- HfMoSn2Se8 (hafnium molybdenum tin selenide), point defect Bi_Sn in a sheet, site fraction 1/6: PET-MAD-S 1.6 (machine-learned potential) (remark: doubtful: the cells may differ in a second way, such as a distortion that only some of them made, so their differences needn't come from the stated change) substitution energy 0.4 eV
- triclinic Pt4S3Se3Te2 (P1, #1), point defect Ga_Pt (next to 5 S and 1 Se), site fraction 1/8: mBEEF (remark: doubtful: it includes the strain energy of another functional's geometry) substitution energy -0.4 eV
- Sr2PbO4-type cadmium orthostannate, point defect Ir_Cd, site fraction 1/8: LDA (remark: doubtful: it includes the strain energy of another functional's geometry) substitution energy 3.7 eV
- ilmenite-type magnesium metagermanate, point defect Co_Mg, site fraction 1/8: HSE06 (remark: doubtful: it includes the strain energy of another functional's geometry) substitution energy 2.6 eV
- tetragonal NbAs (niobium monoarsenide) (I4_1md, #109), point defect In_Nb, site fraction 1/18: rev-vdW-DF2 (remark: doubtful: it includes the strain energy of another functional's geometry) substitution energy 3.2 eV
- tetragonal La2BiO2 (lanthanum bismuth oxide) (I4/mmm, #139), point defect Ca_La, site fraction 1/10: LDA substitution energy 1.2 eV
- rock-salt zinc(II) oxide (Fm-3m, #225), point defect P_O, site fraction 1/27: PBEsol substitution energy 5.4 eV
- Sr2PdZn3Ga4 (C222), In substituting for Zn (5-fold site), 1 in 9: PBEsol substitution energy 0.0 eV